First-principles data

TASK on r2SCAN geometries predicts that GaAs:C (F-43m, N_C = 8.1×10²⁰ cm⁻³, 3.7% of Ga sites) (periodic dopants in the neutral charge state, lattice vectors of the r2SCAN-relaxed undoped host, spin-orbit effects omitted) (remark: not checked against measurements) has a computed in-gap impurity band centroid above the valence band edge of 1.10 eV, a computed E_min − E_VBM for the impurity band in the gap of 0.20 eV, a computed maximum energy of the in-gap impurity band (IB), referenced to Ev of 1.49 eV, a degree of filling of the impurity band in the forbidden gap of 50 %, a C character of the in-gap impurity band of 20 % and a total projected weight of the in-gap impurity states on C's neighbors of 35 %.

TASK on r2SCAN geometries gives GaN (P63mc) with Te on 2.78% of the N sites (1.2×10²¹ cm⁻³) (periodic array of neutral dopants, at the undoped r2SCAN lattice, no spin-orbit coupling) (remark: not checked against measurements; the valence band edge is ill-defined) a computed in-gap impurity band centroid above the valence band edge of 0.09 eV, a computed E_min − E_VBM for the impurity band in the gap of -0.05 eV, a computed maximum energy of the in-gap impurity band (IB), referenced to Ev of 0.29 eV, a degree of filling of the impurity band in the forbidden gap of 100 %, a Te character of the in-gap impurity band of 25 % and a total projected weight of the in-gap impurity states on Te's neighbors of 9 %.

TASK on r2SCAN geometries gives Bi-substituted 3C-SiC (F-43m) at a doping level of 1.8×10²¹ atoms/cm³ (3.7% of C lattice positions) (periodic dopants in the neutral charge state, lattice vectors of the r2SCAN-relaxed undoped host, spin-orbit effects omitted) (remark: not checked against measurements; the valence band edge is ill-defined) a computed in-gap impurity band centroid above the valence band edge of 0.65 eV, a computed E_min − E_VBM for the impurity band in the gap of 0.21 eV, a computed maximum energy of the in-gap impurity band (IB), referenced to Ev of 1.06 eV, a degree of filling of the impurity band in the forbidden gap of 100 %, a Bi character of the in-gap impurity band of 31 % and a total projected weight of the in-gap impurity states on Bi's neighbors of 15 %.

HSE06 on r2SCAN geometries predicts that ZnO (P63mc) with Sb on 2.78% of the Zn sites (1.2×10²¹ cm⁻³) (periodic array of neutral dopants, at the undoped r2SCAN lattice, site symmetry 3m, no spin-orbit coupling) (remark: not checked against measurements; another form is close in energy, and other methods may prefer it) has a computed in-gap impurity band centroid above the valence band edge of 0.68 eV, a computed E_min − E_VBM for the impurity band in the gap of 0.52 eV, a computed maximum energy of the in-gap impurity band (IB), referenced to Ev of 0.71 eV, a degree of filling of the impurity band in the forbidden gap of 100 %, a Sb character of the in-gap impurity band of 24 % and a total projected weight of the in-gap impurity states on Sb's neighbors of 52 %.